Computed values

H/Ge(001)-(2×1), H-covered everywhere but the reaction site, reaction BCl2* + H* → BCl* + HCl(g) (elimination from an adsorbed fragment; the group's Cl leaves with the other site's H, and its B atom bonds to that site) at the two atoms of one dimer (Ge-BCl2 and Ge-H), 2.56 nm² cell | transition-state theory on ωB97M-V//r²SCAN+rVV10 (remark: not checked against measurements) | log10 of the rate constant of crossing the barrier in s⁻¹ (300 °C) -11.7 | log10 of the rate constant of crossing the barrier in s⁻¹ (400 °C) -7.9 | log10 of the rate constant of crossing the barrier in s⁻¹ (500 °C) -5.1
alpha-Al2O3 [R-3c], C on O's site, charge +4 | DFT-r2SCAN (remark: such values missed their lab check, which had only other elements; metastable, as the same atoms form a lower defect) | initial-state Al 2p binding-energy shift from the perfect crystal (one atom 2.0 Å from the defect's centre) 2.13 eV | initial-state Al 2p binding-energy shift from the perfect crystal (one atom 2.1 Å from the defect's centre) 2.16 eV | initial-state Al 2p binding-energy shift from the perfect crystal (one atom 2.2 Å from the defect's centre) 1.69 eV | initial-state Al 2p binding-energy shift from the perfect crystal (one atom 2.8 Å from the defect's centre) 1.60 eV | initial-state Al 2p binding-energy shift from the perfect crystal (one atom 3.1 Å from the defect's centre) 1.75 eV